ωB97M-V with measured sublimation enthalpies run on Mo(s) formation from MoCl₄(g) and 2 CH₃CH(CH₃)OH(g) with 2 CH₃C(CH₃)O(g) and 4 HCl(g) as by-products (remark: this method missed its lab check) finished: reaction enthalpy at 298 K = 0.64 eV
ωB97M(2) with measured sublimation enthalpies run on IrF₆/CH₃CH₂I process for Ir, IrF₆(g) + 3 CH₃CH₂I(g) → Ir(s) + 3 C₂H₂(g) + 6 HF(g) + 3 HI(g) (remark: the same calculation in ωB97M-V missed its lab check) finished: reaction enthalpy at 298 K = 1.48 eV
ωB97M(2) with measured sublimation enthalpies and rev-vdW-DF2's formation energy of the solid run on reaction Ni(iPr-dad)2(g) + 2 SiH4(g) → NiSi2(s) + 8/3 CH3C(CH2)NH2(g) + 4/3 CH2CNH(g) + 8/3 C2H4(g) + 10/3 H2(g), iPr-dad: 1,4-diisopropyl-1,4-diazabutadiene (remark: the same calculation in ωB97M-V missed its lab check) finished: reaction enthalpy at 298 K = 3.18 eV
ωB97M-V with measured sublimation enthalpies and rev-vdW-DF2's formation energy of the solid run on reaction NbBr5(g) + 2 SiCl4(g) + 13/2 H2(g) → NbSi2(s) + 5 HBr(g) + 8 HCl(g) (remark: this method missed its lab check) finished: reaction enthalpy at 298 K = 6.58 eV
ωB97M(2) with measured sublimation enthalpies and rev-vdW-DF2's formation energy of the solid run on the reaction 2 Ru(CO)5(g) + 3 SiH3N(CH3)2(g) → Ru2Si3(s) + 3 CH3NCH2(g) + 10 CO(g) + 6 H2(g) (remark: the same calculation in ωB97M-V missed its lab check) finished: reaction enthalpy at 298 K = 5.30 eV
ωB97M(2) with measured sublimation enthalpies and rev-vdW-DF2's formation energy of the solid run on the reaction Co(CO)3(NO)(g) + 2 SiH4(g) → CoSi2(s) + 3 CO(g) + 4 H2(g) + NO(g) (remark: the same calculation in ωB97M-V missed its lab check) finished: reaction enthalpy at 298 K = 2.50 eV
ωB97M-V with measured sublimation enthalpies run on the reaction Rh(MeCp)(chd)(g) + 6 N2H4(g) → Rh(s) + 12 HCN(g) + 27/2 H2(g), chd: 1,3-cyclohexadiene (remark: this method missed its lab check) finished: reaction enthalpy at 298 K = 9.60 eV
ωB97M(2) with measured sublimation enthalpies and rev-vdW-DF2's formation energy of the solid run on reaction 1/2 [RhCl(PF3)2]2(g) + 3/2 [Al(CH3)2Cl]2(g) + 2 H2(g) → RhAl(s) + 2 Al(CH3)Cl2(g) + 2 PF3(g) + 4 CH4(g) (remark: the same calculation in ωB97M-V missed its lab check) finished: reaction enthalpy at 298 K = -2.25 eV
ωB97M(2) with measured sublimation enthalpies run on the reaction Ru(tmm)(CO)3(g) + 11 H2O(g) → Ru(s) + 7 CO2(g) + 14 H2(g), tmm: trimethylenemethane (remark: the same calculation in ωB97M-V missed its lab check) finished: reaction enthalpy at 298 K = 3.36 eV
ωB97M(2) with measured sublimation enthalpies run on reaction 2 Al(CH3CH(CH2)CH3)3(g) + Ni(acac)2(g) → Ni(s) + 2 Al(CH3CH(CH2)CH3)2(acac)(g) + 2 CH3C(CH2)CH3(g) + H2(g), acac: acetylacetonate (remark: the same calculation in ωB97M-V missed its lab check) finished: reaction enthalpy at 298 K = -2.85 eV
ωB97M-V with measured sublimation enthalpies and rev-vdW-DF2's formation energy of the solid run on reaction Co(acac)2(g) + SiHCl3(g) → CoSi(s) + 2/3 CH2CCHCCH(g) + 4/3 C2H4(g) + 4 CO(g) + 2 H2(g) + 3 HCl(g), acac: acetylacetonate (remark: this method missed its lab check) finished: reaction enthalpy at 298 K = 8.33 eV
CCSD(T) with measured sublimation enthalpies and rev-vdW-DF2's formation energy of the solid run on the reaction TiCl4(g) + 8 SiH3Cl(g) → TiSi2(s) + 6 SiCl2(g) + 12 H2(g) finished: reaction enthalpy at 298 K = 7.79 eV